Simulation summary

| Compound | System | Method | Remark | Result |
|---|---|---|---|---|
| freestanding ZrO₂ membrane with (011) faces and 8 cation layers, derived from the monoclinic P21/c polymorph | each surface carrying 5 added H₂O per 38 Å² | r2SCAN+rVV10 | the same calculation in HSE06 missed its lab check; some molecules are loosely bound and turn easily; sensitive to the arrangement of H; the k-mesh can miss a band edge | IP (bulk VBM, average of both sides) 5.86 eV |
| free-standing (010) slab of polar orthorhombic (Pca21) HfO₂ with 6 cation layers | polar axis ∥ c, 2 O_ads (peroxide)/26 Å² on each face | HSE06 on r2SCAN+rVV10 geometries | not checked against measurements; the k-mesh can miss a band edge | ionisation energy on the higher-vacuum-level side 8.85 eV; lower of the two faces' vacuum levels minus the valence band edge energy 7.41 eV; electron affinity Eea of the termination with the higher vacuum energy 4.60 eV; electron affinity (EA) on the lower-vacuum-level side 3.16 eV; theoretical VBM–CBM gap (counting any surface states) 4.25 eV |
| a free-standing (112) film of 8 cation layers cut from tetragonal (P42/nmc) Hf0.5Zr0.5O2 | indexed on a 3.6 × 3.6 × 5.2 Å cell, Hf and Zr in alternate planes, with 2 × (O replaced by 2 F) on each face per 37 Å² cell | one-shot HSE06 on r2SCAN+rVV10 orbitals and geometries | this method missed its lab check; the k-mesh can miss a band edge | IP (bulk VBM, average of both sides) 10.18 eV |